* Au₅Ag (Amm2, #38), Hᵢ⁰, 36-atom cell, Ag-rich: HSE06 (remark: doubtful: it includes the strain energy of another functional's geometry) formation energy 0.75 eV
* YHfPt₆ (P4/mmm, #123), V_Pt⁰ (next to 8 Pt and 4 Y), 32-atom cell, from the pure elements: PET-OMat-S (machine-learned potential) formation energy 1.68 eV
* In₇P₃As₄ (R3m, #160), V_In⁰ (site 4 of 7), 42-atom cell, from the pure elements: r²SCAN formation energy 4.01 eV
* NbTi₂C₃ (P-3m1, #164), V_C⁰ (next to 3 Nb and 3 Ti), 24-atom cell, from the pure elements: HSE06 (remark: doubtful: it includes the strain energy of another functional's geometry) formation energy 0.81 eV
* Au₃Ag₅In₄ (P3m1, #156), V_Ag⁰ (next to 12 Ag), 48-atom cell, from the pure elements: r2SCAN+SOC (remark: doubtful: it includes the strain energy of another functional's geometry) formation energy 0.98 eV
* Sn₅Ge₃Si₄ (P3m1, #156), V_Sn⁰ (site 5 of 5), 36-atom cell, from the pure elements: HSE06 (remark: doubtful: it includes the strain energy of another functional's geometry) formation energy 0.61 eV
* Pd₃In (P6₃/mmc, #194), In_Pd⁰, 24-atom cell, Pd-rich: MS-B86bl (remark: doubtful: it includes the strain energy of another functional's geometry) formation energy 0.75 eV
* CsTlIn₂I₄ (P2/m, #10), V_In⁰ (site 1 of 2), 32-atom cell, from the pure elements: WC (remark: doubtful: it includes the strain energy of another functional's geometry) formation energy 0.91 eV